Simulation summary

Q: What does r2SCAN give for rhombohedral Ca2Pt3Sb (#166)?
A: The ρλ along the c-axis is 9.203 10⁻¹⁶ Ω m².

Task: estimate the MVS result for tetragonal Sr3STe2 (#139) (remark: doubtful).
Answer: CBM effective mass 0.37 mₑ